Simulation summary

Task: estimate the r2SCAN-D4//ωB97X-D3(BJ) result for gas-phase CH₃OH activation by Ni(CO)₃ through oxidative addition to yield NiH(CH₃O)(CO)₃ (remark: the same calculation in ωB97M-V missed its lab check on activation energies; a far lower saddle may exist).
Answer: activation enthalpy at 298 K relative to the separated reactants on the singlet surface 145.4 kJ mol⁻¹

Q: What does transition-state theory on optB88-vdW//r2SCAN+rVV10 give for butanal adsorbed on Si(100)-(2×1) with two H per dimer, one on each dimer atom (surface cell area 1.18 nm², p = 10 Pa) (remark: not checked against measurements)?
A: The log10 θ_mol,eq (fractional, non-reactive) at 250 °C is -8.4.

Q: What does PBEsol on HSE06 geometries give for an O vacancy (charge -2; 1.8 Å into the monoclinic HfO2 from the interface; nearest its centre are Hf at 1.9 Å, Hf at 2.0 Å and Hf at 2.1 Å) in a stack of monoclinic HfO2(001) on amorphous SiO2 (remark: atoms' shifts narrowly missed their lab check; one small model of the interface)?
A: The defect-induced initial-state ΔE_B(Hf 4f) for one atom at a distance of 3.5 Å from the defect center is -0.51 eV, the defect-induced O 1s XPS binding energy shift in the initial-state approximation for an atom located 3.6 Å from the center of the defect, ranked 3rd of the 3 types there in descending order of value is -1.36 eV, the defect-induced O 1s XPS binding energy shift in the initial-state approximation for an atom located 3.6 Å from the center of the defect, ranked 2nd of the 3 types there in descending order of value is -0.65 eV, the change in O 1s binding energy on introducing the defect (initial-state model, single-atom value, highest among 3 kinds of site 3.6 Å from the defect centre) is -0.40 eV and the defect-induced initial-state ΔE_B(Hf 4f) for one atom at a distance of 3.7 Å from the defect center is -1.00 eV.

Task: estimate the DFT-LDA result for silicon-doped HfO₂, antipolar orthorhombic phase (Pbca), dopant concentration 6.25% of cation sites (polar-phase (111) in-plane lattice, ε_∥ = +2%, this phase in its lowest-energy epitaxial orientation, single quasirandom Hf₃₀Si₂O₆₄ supercell) (remark: not checked against measurements; the polar phase is strongly distorted).
Answer: energy difference from the polar Pca2_1 film, E − E_film(Pca2_1) 32.2 meV per formula unit

Q: What does r2SCAN+SOC + Boltzmann transport with a constant mean free path give for La6Pd13Zn4 in Im-3m (r2SCAN structure) (remark: the same calculation in r2SCAN missed its lab check)?
A: The ordinary low-field Hall coefficient R_H at 295 K (negative for electrons) is 3.15 ×10⁻¹⁰ m³/C.

Q: What does r2SCAN+rVV10 give for a short-circuited SrVO₃/PbTiO₃/SrVO₃ (001) capacitor with a tetragonal P4mm film and VO₂-terminated electrodes (17 cation planes thick, ending in PbO, cubic perovskite SrVO3 strained to fit the film, abrupt single-domain model, at the interface that the polarization points away from) (remark: not checked against measurements)?
A: The distance between the film's outermost cation plane and the first electrode plane is 2.19 Å, the buckling of the interfacial electrode plane is 0.12 Å, the σ_Bader (electrode half next to the interface) is 0.46 e/nm², the mean Bader charge on the outermost oxygen atoms of the film is -1.13 e and the maximum protrusion of film oxygen beyond the film's outermost cations is 0.34 Å.

Task: estimate the r2SCAN meta-GGA result for wurtzite-structure GaN with 33.3% of its cation sites occupied by Gd ((0001) epitaxial film, -1% biaxial strain, alloy modeled by one Ga₃₂Gd₁₆N₄₈ SQS) (remark: not checked against measurements).
Answer: lattice parameter a 3.379 Å and c-axis lattice parameter 5.425 Å

Q: What does r2SCAN+SOC give for Rh₂Si₂Y in I4/mmm (remark: not checked against measurements)?
A: The areal ballistic conductance for transport normal to the (001) plane is 0.585 ×10¹⁵ S/m², the areal ballistic conductance for transport normal to the (100) plane is 0.422 ×10¹⁵ S/m², the areal ballistic conductance for transport normal to the (110) plane is 0.410 ×10¹⁵ S/m², the areal ballistic conductance for transport normal to the (101) plane is 0.445 ×10¹⁵ S/m², the areal ballistic conductance for transport normal to the (111) plane is 0.433 ×10¹⁵ S/m² and the orientation-averaged ballistic conductance per unit area is 0.479 ×10¹⁵ S/m².

Task: estimate the PBEsol ΔSCF on r2SCAN+rVV10 geometries result for a C atom (in C5H5Mg; bonded to H and 2 C, and to Zn of the surface) of reacted MgCp2 (split into C5H5Mg (on O and Zn) and C5H5 (on In)) on clean a-InGaZnO₄ slab (surface concentration Γ = 0.86 nm⁻²) (remark: its lab check passed, but had no case like this; one small patch, and a learned potential made the glass; other products may be lower).
Answer: C 1s core-electron binding energy (CEBE) from the adsorbate-free substrate's vacuum level on a scale anchored to one measured line 290.02 eV

Task: estimate the r2SCAN on r2SCAN+rVV10 geometries result for one H2O molecule in amorphous silicon oxycarbide with 9% C and no H (modelled as Si42C10O64) (at one cell's bottleneck, centred 2.4 Å from the nearest atom of the undisturbed glass, closest contact H to O 1.98 Å) (remark: not checked against measurements; the glass is a bond-switching model; for the intact gas, which may also react with the glass; the gas only turns or shifts at the saddle; the top is approximate, as no saddle converged).
Answer: E_a for permeation (highest transition state on the easiest route through the glass vs. the free gas) 0.06 eV and percolation barrier for diffusion through the glass, measured from the deepest site 0.64 eV

Task: estimate the r2SCAN with a full core hole result for an O atom (neighbours Ga at 1.83 Å (which has 4 O), Zn at 1.92 Å (4 O), Zn at 1.92 Å (4 O); 3.5 Å from the defect) at an O vacancy (charge 0; the missing O was bonded to 2 In and 1 Ga; nearest metals Ga at 1.6 Å, In at 1.7 Å, In at 2.2 Å, Zn at 2.7 Å and Ga at 2.7 Å) in amorphous multicomponent oxide with In, Ga and Zn cations in a mole ratio of 1:3:2 (broadened by 1 eV, energy scale aligned to the experimental peak of ZnO) (remark: such values missed their lab check; a learned potential made the glass).
Answer: O K-edge XANES onset energy at σ = 0.25 Mb 532.34 eV, center of mass of the O K-edge XAS spectrum between 528 and 548 eV 538.76 eV, O K-edge XAS peak position (1st of 4 peaks) 534.9 eV, energy position of oxygen K-edge XANES peak 2 of 4 536.5 eV, energy position of peak 3 of 4 in the O K-edge absorption spectrum 542.0 eV and O K-edge XAS peak position (4th of 4 peaks) 545.1 eV

Q: What does HSE06 hybrid DFT give for a vacancy of C in 4H-SiC in P63mc (4H polytype, charge +1, spin 1/2, on the quasi-cubic site of C, about Cs symmetry, nucleus: Si with 3 C at 1.86 to 1.91 Å, 3.04 Å from the atom with the most spin) (remark: the isotropic part lacks core polarization)?
A: The smallest-magnitude principal value of the ²⁹Si hyperfine tensor is -79.9 MHz, the intermediate-magnitude principal value of the ²⁹Si hyperfine tensor is -81.8 MHz and the largest-magnitude principal value of the ²⁹Si hyperfine tensor is -121 MHz.

Q: What does r2SCAN+rVV10 give for a surface Zr atom (bonded to 6 O, and to O of the adsorbate; 1.8 Å below the adsorbate-free surface's top heavy atom) beside reacted H2O2 (split into HO2 (on Zr) and H (on O)) on hydroxylated monoclinic ZrO₂(-111) surface (4.5 bridging OH/nm²) (surface concentration Γ = 0.75 nm⁻²) (remark: other products may be lower)?
A: The d_min(Zr–O) is 2.05 Å, the maximum bond distance r_max(Zr–O) is 2.20 Å and the Zr–O(ads) bond length is 2.24 Å.

Q: What does scalar-relativistic Hartree-Fock give for a single gas-phase pair of neutral Be and Sc atoms (ΔE = E_pair − ΣE_atom, lowest electronic state identified) (remark: not checked against measurements)?
A: The two-body interaction energy at 1.3 Å separation is 9.498 eV, the two-body interaction energy at 1.4 Å separation is 7.380 eV, the two-body interaction energy at 1.5 Å separation is 5.494 eV, the two-body interaction energy at 1.6 Å separation is 4.156 eV, the two-body interaction energy at 1.8 Å separation is 2.530 eV and the two-body interaction energy at 2 Å separation is 1.415 eV.

Task: estimate the PBE0-D3(BJ) result for gaseous LaCl2Br.
Answer: molecular dipole 1.56 D, E_HOMO -8.40 eV, theoretical E_LUMO − E_HOMO 5.78 eV, zero-point vibrational energy (ZPVE) 6.0 kJ mol⁻¹, standard molar entropy S°_m(298 K) 371 J/(mol K) and harmonic frequency of the strongest IR band 327 cm⁻¹

Q: What does harmonic transition-state theory on r2SCAN+rVV10//rev-vdW-DF2 give for the reaction SiCl2CH2CHCH2* → CH2CHCH2* + SiCl2* on Si-terminated NiSi2(111) (remark: the same calculation in rev-vdW-DF2 missed its lab check on barriers)?
A: The log10(k_f/s⁻¹) at 200 °C is -0.1, the log10(k_f/s⁻¹) at 300 °C is 2.4, the log10(k_f/s⁻¹) at 400 °C is 4.1 and the 300 °C reverse rate constant per site at unit coverages, log10(k/s⁻¹) is 7.7.